Formula, System, Functional, Remark, Bader charge of the reacting Hf atom at the transition state [e], Bader charge of the reacting Cl atom at the transition state [e]
amorphous HfO2 with 6.7 OH per nm², "reaction O-H* + HfCl4 → O-HfCl3* + HCl (first ligand exchange), 1.19 nm² cell", r2SCAN+rVV10, one patch of a glass that a learned potential made, 2.56, -0.69